Calculated properties

compound; case; theory; remark; result
a free-standing (010) film of 6 cation layers cut from antipolar orthorhombic (Pbca) ZrO2; indexed on a 10.1 × 5.3 × 5.1 Å cell, at +1.5% biaxial strain, bare; r2SCAN+rVV10; not checked against measurements; "layer-averaged bond length for cation layer 1 (layer 1 outermost, both faces averaged) 2.068 Å; layer-averaged bond length for cation layer 2 (layer 1 outermost, both faces averaged) 2.153 Å; layer-averaged bond length for cation layer 3 (layer 1 outermost, both faces averaged) 2.161 Å"
free-standing (001) slab of tetragonal (P42/nmc) Hf0.5Zr0.5O2 with 2 cation layers; 3.6 x 3.6 x 5.2 Å reference cell for hkl, interleaved Hf and Zr planes, top and bottom surfaces each with 2 H2O adsorbed per 26 Å² cell; r2SCAN+rVV10; "not checked against measurements; the film left that phase as it relaxed, and what it became depends on the search"; layer-averaged bond length for cation layer 1 (layer 1 outermost, both faces averaged) 2.173 Å
Pca2_1 HfO2 (101) slab in vacuum (8 cation layers); P along c, 1 Cl⁻ added to the P+ surface and 1 H⁺ to the P− surface per 36 Å²; r2SCAN+rVV10; not checked against measurements; "mean metal–ligand bond distance ⟨d⟩ in metal layer 1 numbered from the positive polar face 2.104 Å; mean metal–ligand bond distance ⟨d⟩ in metal layer 2 numbered from the positive polar face 2.143 Å; mean metal–ligand bond distance ⟨d⟩ in metal layer 3 numbered from the positive polar face 2.132 Å; mean metal–ligand bond distance ⟨d⟩ in metal layer 4 numbered from the positive polar face 2.134 Å; mean metal–ligand bond distance ⟨d⟩ in metal layer 5 numbered from the positive polar face 2.131 Å; mean metal–ligand bond distance ⟨d⟩ in metal layer 6 numbered from the positive polar face 2.130 Å"
free-standing wz-ZnO(11-20) (bulk space group P6_3mc, thickness of 10 cation layers); 1 O removed per 29 Å² of each surface, with 2 F added in place of each; r2SCAN+rVV10; not checked against measurements; "layer-averaged bond length for cation layer 1 (layer 1 outermost, both faces averaged) 1.923 Å; layer-averaged bond length for cation layer 2 (layer 1 outermost, both faces averaged) 1.960 Å; layer-averaged bond length for cation layer 3 (layer 1 outermost, both faces averaged) 1.970 Å; layer-averaged bond length for cation layer 4 (layer 1 outermost, both faces averaged) 1.968 Å; layer-averaged bond length for cation layer 5 (layer 1 outermost, both faces averaged) 1.969 Å"
a free-standing (210) film of 16 cation layers cut from rock salt (Fm-3m) MgO; bare; r2SCAN+rVV10; not checked against measurements; "layer-averaged bond length for cation layer 1 (layer 1 outermost, both faces averaged) 2.033 Å; layer-averaged bond length for cation layer 2 (layer 1 outermost, both faces averaged) 2.044 Å; layer-averaged bond length for cation layer 3 (layer 1 outermost, both faces averaged) 2.093 Å; layer-averaged bond length for cation layer 4 (layer 1 outermost, both faces averaged) 2.089 Å; layer-averaged bond length for cation layer 5 (layer 1 outermost, both faces averaged) 2.102 Å; layer-averaged bond length for cation layer 6 (layer 1 outermost, both faces averaged) 2.087 Å"
a free-standing (01-12) film of 8 cation layers cut from α (corundum, R-3c) Al2O3; indexed on a 4.8 × 4.8 × 13.0 Å cell, with 3 H2O taken up on each face per 24 Å² cell; r2SCAN+rVV10; not checked against measurements; "layer-averaged bond length for cation layer 1 (layer 1 outermost, both faces averaged) 1.894 Å; layer-averaged bond length for cation layer 2 (layer 1 outermost, both faces averaged) 1.899 Å; layer-averaged bond length for cation layer 3 (layer 1 outermost, both faces averaged) 1.897 Å; layer-averaged bond length for cation layer 4 (layer 1 outermost, both faces averaged) 1.899 Å"
4-cation-layer unsupported (101) slab of anatase TiO2 (space group I41/amd); 2 added O per 39 Å² on each face, bound as peroxide, 2×1 supercell; r2SCAN+rVV10; not checked against measurements; "layer-averaged bond length for cation layer 1 (layer 1 outermost, both faces averaged) 1.966 Å; layer-averaged bond length for cation layer 2 (layer 1 outermost, both faces averaged) 1.943 Å"
(110) slab in vacuum with 16 cation layers cleaved from bulk rock-salt GaN (space group Fm-3m); uncovered surfaces; r2SCAN+rVV10; not checked against measurements; "layer-averaged bond length for cation layer 1 (layer 1 outermost, both faces averaged) 1.844 Å; layer-averaged bond length for cation layer 2 (layer 1 outermost, both faces averaged) 1.907 Å; layer-averaged bond length for cation layer 3 (layer 1 outermost, both faces averaged) 1.925 Å; layer-averaged bond length for cation layer 4 (layer 1 outermost, both faces averaged) 1.999 Å; layer-averaged bond length for cation layer 5 (layer 1 outermost, both faces averaged) 2.068 Å; layer-averaged bond length for cation layer 6 (layer 1 outermost, both faces averaged) 2.108 Å"